Simulation summary

1T'''-MoS2 (space group P31m) by r²SCAN+D4 => calculated band-gap energy 0.72 eV